Simulation summary

Within DFT-PBEsol, the Cu-Ag-Sn compound CuAg₅Sn₂ (space group Pm) is found to have a near-Fermi-level density of states (DOS, window half-width ≈ 0.2 eV) of 0.263 states/eV per atom.
Within DFT-PBEsol, zirconium titanium cobalt silicide (ZrTiCoSi₂) (space group I-4m2) is found to have a near-Fermi-level density of states (DOS, window half-width ≈ 0.2 eV) of 0.967 states/eV per atom, a spin polarisation near the Fermi level of 30.57 %, a Hill-averaged shear modulus GH of 51.47 GPa, a VRH Young's modulus of 139.2 GPa, an elastic modulus C11 of 206.6 GPa and an elastic modulus C12 of 129.6 GPa.
Within DFT (LDA), platinum vanadium molybdenum sulfide (PtVMoS₆) (space group Cm) (at 4 GPa) is found to have a near-Fermi-level density of states (DOS, window half-width ≈ 0.2 eV) of 0.321 states/eV per atom.
Within rev-vdW-DF2, WPtTe4 (space group P2/m) (remark: doubtful: the average over energy may be far from the value at the Fermi level itself, and can even change the other way) is found to have a near-Fermi-level density of states (DOS, window half-width ≈ 0.2 eV) of 0.614 states/eV per atom.